When an Au_Si-Fe_i pair in diamond cubic silicon (space group Fd-3m, #227) (charge 0, spin 3/2, about Cs symmetry, nucleus: Fe with 9 Si at 2.40 to 2.91 Å and 1 Au at 2.56 Å, part of the defect and with the most spin) is calculated with r²SCAN on HSE06 geometries, the net spin within the atom's Voronoi cell is 2.584 electrons.
We ran r²SCAN on HSE06 geometries on Be_Si in 4H-silicon carbide (space group P63mc, #186) (4H polytype, charge -1, spin 1/2, on the hexagonal site of Si, about Cs symmetry, nucleus: C with 1 Be at 1.83 Å and 3 Si at 1.85 to 1.86 Å, 3.21 Å from the atom with the most spin, mean of 2 alike) and found that its net spin within the atom's Voronoi cell is 0.046 electrons.
We ran DFT-HSE06 on a La_Hf-Ta_Hf pair in monoclinic hafnium oxide (space group P21/c, #14) (charge -1, spin 1/2, about C1 symmetry, nucleus: Hf with 7 O at 2.05 to 2.23 Å, 3.39 Å from the atom with the most spin) and found that its net spin within the atom's Voronoi cell is 0.008 electrons, its spin-up minus spin-down s occupation in the atom's PAW sphere is 0.001 electrons and its d-projected spin magnetization within the atom's PAW sphere is 0.007 electrons.
We ran PBEsol on HSE06 geometries on Cr on Hf's site in HfZrO4 (space group Pc) (polar orthorhombic phase, Hf and Zr in alternate (001) planes, charge 0, spin 1, about C1 symmetry, nucleus: Hf with 7 O at 2.03 to 2.40 Å, 3.48 Å from the atom with the most spin) and found that its net spin within the atom's Voronoi cell is 0.001 electrons.